Computed values

| Formula | Space group | Case | Functional | Remark | Result |
|---|---|---|---|---|---|
| amorphous HfO2 with 6.7 F/nm² | - | top Hf atom (originally bonded to 5 F and 1 O) carrying 1 NMe2 (the surface has 1 F fewer), 1.19 nm² cell | r²SCAN+rVV10 | one patch of a glass that a learned potential made; the surface is metastable, as it has a lower form | net Bader charge on the Hf atom 2.75 e; Q_Bader(ligands, total) -0.55 e; outward displacement of the Hf atom 0.05 Å; shortest bond length between the Hf atom and the surface 1.98 Å; residual coordination number of the Hf atom to the surface 4 |
| baddeleyite (zirconium oxide) | - | zirconium-site hafnium | r²SCAN | this charge state isn't settled | QTAIM charge of the Hf atom with the defect in the +2 charge state 2.71 e |
| clean m-HfO2(-111) | - | top Hf atom (originally bonded to 6 O) carrying 1 tfac (the surface has 1 H on its O atoms; tfac = trifluoroacetylacetonate), 1.31 nm² cell | r²SCAN+rVV10 | - | net Bader charge on the Hf atom 2.78 e; Q_Bader(ligands, total) -0.77 e; outward displacement of the Hf atom 0.08 Å; shortest bond length between the Hf atom and the surface 2.09 Å; residual coordination number of the Hf atom to the surface 6 |
| amorphous HfOF2 | - | top Hf atom (originally bonded to 6 F) carrying 2 Cl (the surface has 2 F fewer), 1.39 nm² cell | r²SCAN+rVV10 | one site of one small amorphous model | net Bader charge on the Hf atom 2.71 e; Q_Bader(ligands, total) -1.25 e; outward displacement of the Hf atom -0.12 Å; shortest bond length between the Hf atom and the surface 1.98 Å; residual coordination number of the Hf atom to the surface 4 |
| CuAu-ordered GaAlAs2 | - | aluminum-site hafnium, an ordered alloy | r²SCAN | - | QTAIM charge of the Hf atom with the defect in the +1 charge state 1.84 e; QTAIM charge of the Hf atom with the defect in the 0 charge state 1.67 e |
| HfF4 in amorphous form | - | top Hf atom (originally bonded to 6 F) carrying 3 H (the surface has 3 F fewer), 1.39 nm² cell | r²SCAN+rVV10 | includes a rearrangement of the surface; one site of one small amorphous model | net Bader charge on the Hf atom 2.61 e; Q_Bader(ligands, total) -1.51 e; outward displacement of the Hf atom -0.49 Å; shortest bond length between the Hf atom and the surface 2.09 Å; residual coordination number of the Hf atom to the surface 3 |
| diamond (carbon) | - | hafnium at a substitutional site | r²SCAN | - | QTAIM charge of the Hf atom with the defect in the +1 charge state 1.88 e; QTAIM charge of the Hf atom with the defect in the 0 charge state 1.80 e; QTAIM charge of the Hf atom with the defect in the -1 charge state 1.59 e |
| rutile tin(IV) oxide | P4_2/mnm | tin-site hafnium | r²SCAN | - | QTAIM charge of the Hf atom with the defect in the 0 charge state 2.77 e |
| (100)-oriented HfF4 surface | - | top Hf atom (originally bonded to 6 F) carrying 4 hfac (the surface has 4 F fewer), 1.52 nm² cell | r²SCAN+rVV10 | a state may be metastable; crowded by its periodic images | net Bader charge on the Hf atom 2.81 e; Q_Bader(ligands, total) -2.78 e; outward displacement of the Hf atom 4.38 Å; residual coordination number of the Hf atom to the surface 0.0 |
| LiNbO3-type lithium metatantalate | - | lithium-site hafnium | r²SCAN | - | QTAIM charge of the Hf atom with the defect in the +3 charge state 2.71 e |
| tungstic oxide | P2_1/c | tungsten-site hafnium | r²SCAN | this charge state isn't settled | QTAIM charge of the Hf atom with the defect in the +2 charge state 2.72 e; QTAIM charge of the Hf atom with the defect in the +1 charge state 2.73 e; QTAIM charge of the Hf atom with the defect in the -2 charge state 2.75 e |